formula  case  method  remark  thermochemical threshold Eth(0 K) [eV]
production of CHCl⁻ plus CCl2 by dissociative attachment of a free electron to vapor-phase C2HCl3  parent molecule: trichloroethylene  ωB97M-V//ωB97X-D3(BJ)  not checked against measurements  4.52
the gas-phase dissociative ionization e⁻ + CBr3I → CBr2I + Br⁺ + 2 e⁻  -  ωB97M-V//ωB97X-D3(BJ)  -  13.91
gas-phase ion-pair formation e⁻ + SnCl3(NMe2) → SnCl2(NMe2)⁺ + Cl⁻ + e⁻  -  r2SCAN-D4//ωB97X-D3(BJ)  not checked against measurements  7.67
gas-phase dissociative ionization e⁻ + C5F10O → i-C3F7 + CF3CO⁺ + 2 e⁻  parent molecule: perfluoro(3-methyl-2-butanone)  PBE0-D3(BJ)//ωB97X-D3(BJ)  -  11.80
the gas-phase dissociative ionization e⁻ + PH2I → PH2⁺ + I + 2 e⁻  -  PBE0-D3(BJ)//ωB97X-D3(BJ)  not checked against measurements  12.17
reaction CF3OCH3(g) + e⁻ → CF3⁻(g) + OCH3(g)  parent molecule: methyl trifluoromethyl ether  r2SCAN-D4//ωB97X-D3(BJ)  not checked against measurements  2.59
the gas-phase dissociative electron attachment e⁻ + AlH3(PMe3) → AlH3⁻ + PMe3  -  PBE0-D3(BJ)//ωB97X-D3(BJ)  not checked against measurements  0.75
gas-phase dissociative ionization e⁻ + AlMe(iBu) → AlMe + iBu⁺ (rearranged) + 2 e⁻  -  B2GP-PLYP-D3(BJ)//ωB97X-D3(BJ)  not checked against measurements  8.17